1. amorphous In-Ga-Zn-O (In:Ga:Zn = 5:1:3), In atom (bonded to 6 O at 2.10 to 2.52 Å), defect-free, quenched sample 1: LAK on r²SCAN geometries (remark: such values missed their lab check, which had only other elements; a learned potential made the glass) ¹¹⁵In NMR quadrupolar coupling parameter C_Q 258 MHz